First-principles data

Crystal; Space group; System; Functional; Result
β-Ga2O3; C2/m; Ca on Ga's site next to Li on Ga's site, charge -2, spin 1/2, on the Ga site with 4 O at a mean 1.84 Å and the Ga site with 6 O at a mean 2.00 Å, about C1 symmetry, nucleus: Ga with 6 O at 1.84 to 2.12 Å, 4.14 Å from the atom with the most spin; HSE06; "quadrupole coupling eQVzz/h of ⁶⁹Ga -26.5 MHz; field-gradient asymmetry η 0.65; net spin on the atom (in its Voronoi cell) 0.000 electrons; net d spin on the atom (in its PAW sphere) 0.001 electrons"
wurtzite GaN; P63mc; Mn on Ga's site next to Sc on Ga's site, charge +2, spin 1, about Cs symmetry, nucleus: Ga with 4 N at 1.92 to 2.08 Å, 3.19 Å from the atom with the most spin; r2SCAN on HSE06 geometries; "quadrupole coupling eQVzz/h of ⁶⁹Ga 34.5 MHz; net spin on the atom (in its Voronoi cell) 0.009 electrons"